DFT results

crystal, system, theory, remark, ²⁷Al principal hyperfine constant A_ii (smallest in magnitude) [MHz], ²⁷Al principal hyperfine constant A_ii (middle in magnitude) [MHz], principal ²⁷Al hyperfine coupling of largest magnitude [MHz]
alpha-Al2O3, "rhenium replacing aluminum (Re(Al)), charge +2, spin 1, about C1 symmetry, nucleus: Al with 6 O at 1.81 to 2.05 Å, 2.9 Å from the atom with the most spin", HSE06, the isotropic part lacks core polarization, 7.67, 7.85, 10.6
wurtzite AlN, "hydrogen-titanium pair (H(i)–Ti(Al)), charge -2, spin 1, about Cs symmetry, nucleus: Al with 4 N at 1.85 to 1.90 Å, 3.13 Å from the atom with the most spin", HSE06, the isotropic part lacks core polarization, 6.69, 7.36, 8.14